Calculated properties

| Crystal | Method | Remark | n-type Schottky barrier [eV] | p-type Schottky barrier [eV] |
|---|---|---|---|---|
| I4/mcm CuAl2(101) on Fm-3m MgO(100), fit 2 | r2SCAN+rVV10 with HSE06 band edges | this method failed a lab check: a barrier's change between two metals on one substrate | 3.08 | 3.61 |
| Ir on In2AsP(110) | r2SCAN with HSE06 band edges | this method failed a lab check: a barrier's change between two contacts on one III–V crystal; this method failed a lab check: a barrier's change between two nitrides or other such compounds on Si or Ge | -0.272 | 1.02 |
| cubic GaN(110) contacted by cubic RuAl(100), lattice match 2 | r2SCAN+rVV10 with HSE06 band edges | this method failed a lab check: a barrier's change between two metals on one substrate | 0.944 | 2.06 |
| tetragonal SnF₄(001) contacted by tetragonal ZrH₂(101) | r2SCAN+rVV10 with HSE06 band edges | this method failed a lab check: a barrier's change between two metals on one substrate | 0.0761 | 5.47 |